Calculated properties

Compound & Case & Functional & Remark & Result \\
\hline
fluorinated (110) face of rutile-phase GeO2 with, per square nanometer, 5.6 terminal and 5.6 bridging fluorine atoms and an additional 7.5 adsorbed HF & removal of one surface atom as GeF4(g), lateral cell area of 1.07 nm² & rev-vdW-DF2//r²SCAN+rVV10 & not checked against measurements; a rebuilt layer, which a real surface needn't reach; an upper bound; sensitive to the slab's thickness & lowest-energy removal cost among the sites examined, any ligands taken off the surface 0.46 eV \\
transition state for conversion of MoO2(NH2)Cl and NH3 into MoO2(NH2)2 and HCl by homogeneous vapor-phase protonolysis & reaction path with spin multiplicity 1 & ωB97X-D3(BJ) & - & imaginary frequency ν‡ (absolute value) 614 1/cm; Hirshfeld partial charge summed over the first reactant's atoms -0.10 e \\